(010)-oriented TiV4Cr surface (C2/m), slab thickness = 4.1 Å | r2SCAN+rVV10 | γ_surf: 2.73 J/m2